Computed values

| formula | system | theory | remark | F 1s XPS chemical shift vs. F on the O site (q = +1) [eV] |
|---|---|---|---|---|
| low quartz (silica) | F_O-V_O associate, charge -1, atom: F with 1 Si at 1.72 Å, part of the defect | HSE06 ΔSCF on r2SCAN geometries | such values missed their lab check, which had only other elements | -7.21 |